Calculated properties

Within DFT (PBE), Pb2WO5 (space group Pnma) is found to have a formation energy of -1.7 eV per atom.